| crystal | symmetry | system | functional | work function φ [eV] |
|---|---|---|---|---|
| zirconium tantalum carbide Zr4TaC4 | I4/m | (100) surface plane, 14.5 Å thick layer | vdW-DF3-opt2 | 3.59 |
| magnesium rhodium silicide Mg5Rh6Si | Cmmm | (010) surface plane, 19.3 Å thick layer | PBEsol | 4.13 |